HSE06 hybrid DFT run on beta-Si3N4 in P63/m, C on Si's site next to C on Si's site, charge -1, spin 1/2, about C1 symmetry, nucleus: N with 1 C at 1.47 Å and 2 Si at 1.76 to 1.78 Å, 1.47 Å from the atom with the most spin (remark: this charge is never the stable one) finished: isotropic hyperfine parameter A_iso of ¹⁴N = -2.82 MHz, dipolar hyperfine coupling T of ¹⁴N (A∥ = A_iso + 2T) = 2.29 MHz, CQ(¹⁴N) = -3.91 MHz, quadrupolar asymmetry parameter ηQ = 0.67, Voronoi spin population of the atom = 0.040 electrons, PAW-sphere s spin population of the atom = -0.001 electrons
r²SCAN on HSE06 geometries run on wurtzite aluminum nitride, As-for-Al substitution, charge -3, spin 1/2, about C1 symmetry, nucleus: N with 4 Al at 1.81 to 2.04 Å, 2.42 Å from the atom with the most spin (remark: this charge is never the stable one; in a test radical the isotropic part was over 25% off the all-electron value) finished: isotropic hyperfine parameter A_iso of ¹⁴N = 6.78 MHz, dipolar hyperfine coupling T of ¹⁴N (A∥ = A_iso + 2T) = 2.27 MHz
DD-PBE0 on HSE06 geometries run on wurtzite gallium(III) nitride in No. 186, native Ga interstitial, charge +2, spin 1/2, about C3v symmetry, nucleus: N with 4 Ga at 1.93 to 1.95 Å, 5.85 Å from the atom with the most spin, mean of 3 alike finished: isotropic hyperfine parameter A_iso of ¹⁴N = 3.33 MHz, dipolar hyperfine coupling T of ¹⁴N (A∥ = A_iso + 2T) = 0.39 MHz, Voronoi spin population of the atom = 0.008 electrons
r²SCAN on HSE06 geometries run on sinoite (disilicon dinitride oxide), complex formed by H in an interstitial position and the Si vacancy, charge -2, spin 1/2, about C1 symmetry, nucleus: N with 2 Si at 1.69 to 1.70 Å, with the most spin (remark: in a test radical the isotropic part was over 25% off the all-electron value) finished: isotropic hyperfine parameter A_iso of ¹⁴N = 60.7 MHz, dipolar hyperfine coupling T of ¹⁴N (A∥ = A_iso + 2T) = 35.4 MHz
r²SCAN on HSE06 geometries run on boron nitride (BN) in No. 216, nitrogen–boron divacancy, charge +1, spin 1/2, about Cs symmetry, nucleus: N with 4 B at 1.56 to 1.59 Å, 2.45 Å from the atom with the most spin (remark: in a test radical the isotropic part was over 25% off the all-electron value) finished: isotropic hyperfine parameter A_iso of ¹⁴N = 7.58 MHz, dipolar hyperfine coupling T of ¹⁴N (A∥ = A_iso + 2T) = 2.41 MHz